crystal & case & method & thickness between the outermost atoms [Å] & doped-site bond distance d$_{avg}$, averaged over the 3 nearest neighbours [Å] & per-atom area change ΔA/A$_0$ [%] \\
\hline
VPtSe₃Te & I_Se defect (site 3 of 3) in a sheet, 8.33% I & r2SCAN & 3.386 & 2.911 & 1.126 \\